Simulation summary

lithium superoxide(0 0 1) in Pbca, 3.7 Å film
functional: vdW-DF-cx
calculated minimum direct band gap: 0.747 eV

MgS in Pmmn, Ca substituting for Mg (site 2 of 2), 1 in 24
functional: r²SCAN
ΔE_sub: -0.8 eV